In experiments on Sr3Al2O6 (Pa-3), the formation enthalpy is -3544.7 kJ/mol (298 K). Within MACE-MPA-0 (machine-learned potential), Sr3Al2O6 in I4/mmm is found to have an energy of formation of -3.0 eV per atom.
Ba8HgO12Zn3 in No. 1 was studied in DFT (PBEsol), where its energy of formation equals -2.2 eV per atom.
Cr3O8Zn2 in No. 12 was studied in DFT-LDA (remark: doubtful: it includes the strain energy of another functional's geometry), where its energy of formation equals -2.0 eV per atom.
Within MACE-MPA-0 (machine-learned potential), GeMo2Si3 in No. 38 is found to have an energy of formation of -0.4 eV per atom.
CoCu4Ni in No. 8 was studied in HSE06 hybrid DFT (remark: doubtful: it includes the strain energy of another functional's geometry), where its energy of formation equals 0.1 eV per atom.
Within PET-MAD-S 1.6 (machine-learned potential), Rb2GeClI2Br in Immm is found to have an energy of formation of -1.5 eV per atom.
Mg4NiRh in No. 97 was studied in DFT-LDA (remark: doubtful: it includes the strain energy of another functional's geometry), where its energy of formation equals -0.3 eV per atom.
CuGePSe in No. 160 was studied in DFT (PBEsol), where its energy of formation equals -0.2 eV per atom.
Within revTPSS, CrSb3Se4S4 in C2/m (remark: doubtful: it includes the strain energy of another functional's geometry) is found to have an energy of formation of -0.3 eV per atom.
Ti3Cu2 in I4/mmm was studied in DFT-LDA (remark: doubtful: it includes the strain energy of another functional's geometry), where its energy of formation equals -0.1 eV per atom.
Au2PbSn3Sr3 in No. 8 was studied in r2SCAN meta-GGA (remark: doubtful: this method may have relaxed the cell to another structure than the given one), where its energy of formation equals -0.7 eV per atom.
Within r2SCAN meta-GGA, NpSi in No. 63 is found to have an energy of formation of -0.3 eV per atom.
Within DFT (PBEsol), Al2GaInS2SeTe in No. 6 is found to have an energy of formation of -0.5 eV per atom.
Within r2SCAN+D3(BJ), Mo2SSe3 in No. 2 is found to have an energy of formation of -0.7 eV per atom.
As2Cs2KNaRb2 in No. 156 was studied in DFT-LDA (remark: doubtful: it includes the strain energy of another functional's geometry), where its energy of formation equals -0.5 eV per atom.
BiCsNa2 in No. 225 was studied in r2SCAN meta-GGA, where its energy of formation equals -0.5 eV per atom.
NaLiScSbS4 in P2/m was studied in TM, where its energy of formation equals -1.3 eV per atom.
Within DFT (PBEsol), Al4Ir2NiPt in No. 99 is found to have an energy of formation of -0.9 eV per atom.
Mo4Rh5W in No. 123 was studied in r2SCAN+D3(BJ)+SOC (remark: doubtful: it includes the strain energy of another functional's geometry), where its energy of formation equals -0.2 eV per atom.
AuGaSe2 in No. 121 was studied in WC (remark: doubtful: it includes the strain energy of another functional's geometry), where its energy of formation equals -0.2 eV per atom.
PtSe2Te2Zr in No. 8 was studied in rev-vdW-DF2, where its energy of formation equals -0.7 eV per atom.
Zr2N2S in P-3m1 was studied in r2SCAN meta-GGA, where its energy of formation equals -2.0 eV per atom.
Al2GaIr6Zn3 in No. 65 was studied in r2SCAN meta-GGA, where its energy of formation equals -0.6 eV per atom.
Within r2SCAN meta-GGA, Ca3MgO8 in R-3 is found to have an energy of formation of -2.1 eV per atom.